Calculated properties

[r²SCAN+U] triclinic CuMn2(PO4)2 (P-1, #2): stiffness coefficient c24 = 7.5 GPa, stiffness coefficient c25 = 10.5 GPa, stiffness coefficient c26 = -11.7 GPa, stiffness coefficient c34 = 17.4 GPa, stiffness coefficient c35 = 17.5 GPa, stiffness coefficient c36 = -4.6 GPa